| Formula | Symmetry | Functional | Result |
|---|---|---|---|
| YAu2Bi | Fm-3m, cubic | r²SCAN | cell volume per atom 22.9 A^3/atom |
| Na2ZnHf2Se6 | C2/m, monoclinic | r2SCAN+rVV10 shifted to the HSE06 gap | long-wavelength refractive index 2.70; ε_inf 7.30; n at 589 nm 3.13; optical anisotropy Δn in the long-wavelength limit 0.391; 589 nm birefringence 0.746; absorption threshold for vertical transitions at α = 1 μm⁻¹ 2.35 eV |
| Nb3V | Cmcm, orthorhombic | r²SCAN | net magnetization 0.00 Bohr magnetons per atom |
| Tl3BiSc2S6 | C2/m, monoclinic | r²SCAN | ΔEf -1.22 eV atom⁻¹ |
| AgZn2In | Cm, monoclinic | r²SCAN | 4d orbital population per Ag atom (occupied states) 9.8; band center ε_4d − EF of occupied Ag states -5.32 eV; 3d orbital population per Zn atom (occupied states) 10; band center ε_3d − EF of occupied Zn states -7.73 eV; 5s orbital population per In atom (occupied states) 1.6; band center ε_5s − EF of occupied In states -5.69 eV |
| Ra2H2S | P-3m1, trigonal | r2SCAN+rVV10 | mh* (ab plane) 1.2 m₀; hole effective mass along c 0.96 m₀ |
| Sr3CaI2Br6 | C2/m, monoclinic | r2SCAN+rVV10 | theoretical minimum vertical band gap in the presence of SOC 4.33 eV |
| C8H12Ag2N4O6S | C2/c, monoclinic | r2SCAN+rVV10 | conduction-band density-of-states effective mass 4.6 m₀; electron effective density of states (Nc) at 300 K 2.5e+20 cm^-3; energy separation to the next conduction band 0.23 eV; mh 3.3 m₀; mdh* 3.0 m₀; valence-band effective DOS at 300 K 1.3e+20 cm^-3 |
| La2NiPt3Sb4 | P-4m2, tetragonal | r²SCAN | 5d orbital population per La atom (occupied states) 2.2; band center ε_5d − EF of occupied La states -2.68 eV; 4f orbital population per La atom (occupied states) 0.2; band center ε_4f − EF of occupied La states -1.79 eV; 3d orbital population per Ni atom (occupied states) 9.0; band center ε_3d − EF of occupied Ni states -1.50 eV |
| Zr2RhPt9 | P4/mmm, tetragonal | r²SCAN | 4d orbital population per Zr atom (occupied states) 2.9; band center ε_4d − EF of occupied Zr states -3.86 eV; 4d orbital population per Rh atom (occupied states) 8.2; band center ε_4d − EF of occupied Rh states -2.34 eV; 5d orbital population per Pt atom (occupied states) 8.9; band center ε_5d − EF of occupied Pt states -3.61 eV |
| weberite-type Ag2MgInF7 | - | r²SCAN | mean Bader charge on silver atoms 0.81 e; mean Bader charge on magnesium atoms 1.80 e; mean Bader charge on indium atoms 2.20 e; mean Bader charge on fluorine atoms -0.80 e |
| CaNi2O3(O2) | Pmmn | r2SCAN+U | compression modulus 100 GPa |